First-principles data

crystal	space group	theory	width of the hyperbolic region [eV]	mean imaginary dielectric constant ε₂ due to interband transitions at wavelengths of 800 to 2500 nm
hexagonal LuOs₂	P6₃/mmc	DFT (r2SCAN)	0.00	49
rhombohedral Au₄Zn₂In	R3̄m	DFT (r2SCAN)	0.00	51
Sr4Pd2Al3	C2/m	DFT (r2SCAN)	0.00	33
orthorhombic ordered AgIn₀.₅Al₀.₅	Pmm2	DFT (r2SCAN)	0.00	51
orthorhombic ScZn₂Al	Cmcm	DFT (r2SCAN)	0.00	38
monoclinic YNi₃CuAl	P2/m	DFT (r2SCAN)	0.00	42
rhombohedral BaCaN	R3m	r2SCAN+rVV10	0.53	1.7
hexagonal Ti₂P	P6̄2m	DFT (r2SCAN)	0.00	42
hexagonal SrAu₂Sn	P6₃/mmc	DFT (r2SCAN)	0.26	26
monoclinic MoNiPd₄	P2/m	DFT (r2SCAN)	0.00	70
tetragonal LiSr₂Pd₄As₃	P4̄m2	DFT (r2SCAN)	0.00	24
tetragonal ScTiRh₆	P4/mmm	DFT (r2SCAN)	0.00	56
tetragonal Pt₂AgGa₂	P4/mbm	DFT (r2SCAN)	0.00	24
hexagonal CaPd₆Si₄	P6̄m2	DFT (r2SCAN)	0.00	39
trigonal ordered Ta₀.₇₅Nb₀.₂₅Zn₂	P3m1	DFT (r2SCAN)	0.00	45
orthorhombic ordered SrMg₀.₅Zn₂.₅	Cmcm	DFT (r2SCAN)	0.00	50
orthorhombic NdCuGe₂	Cmcm	DFT (r2SCAN)	0.00	41
tetragonal CrNi₉Si₂	P4/mmm	DFT (r2SCAN)	0.00	58
monoclinic Cu₃Au₂Si	Cm	DFT (r2SCAN)	0.00	39
LaCuZn2	Cmcm	DFT (r2SCAN)	0.00	42
tetragonal Ni₂PtZn₄	I4/mmm	DFT (r2SCAN)	0.00	34
tetragonal V₂MnNi₉	P4/mmm	DFT (r2SCAN)	0.00	62
tetragonal K₂Au	I4/mcm	DFT (r2SCAN)	0.09	8.5
tetragonal RhCuGa₄	I4₁/amd	DFT (r2SCAN)	0.00	36